{"formula": "amorphous InGaZnO₄ (a-InGaZnO₄)", "case": "O atom (of a hydroxyl; neighbours Zn at 2.04 Å (which has 3 O), Ga at 2.06 Å (5 O), Ga at 2.20 Å (5 O); H at 0.977 Å; 0.98 Å from the defect) at interstitial H (charge -1; as a hydroxyl; nearest metals Ga at 2.2 Å, Zn at 2.4 Å, Ga at 2.4 Å, In at 2.9 Å and Ga at 3.0 Å)", "xc": "r²SCAN", "remark": "not checked against measurements; a learned potential made the glass; metals trap two of the electrons, and in HSE06 such forms are almost never as stable as charge +1; includes a lasting rearrangement of the glass; without the cell's charged background, about 0.2 eV higher per unit of positive charge; with the core hole its sign may differ", "initial-state chemical shift of the O 1s binding energy from its mean in the defect-free film [eV]": 0.31, "change in the atom's initial-state O 1s binding energy on introducing the defect [eV]": 0.72}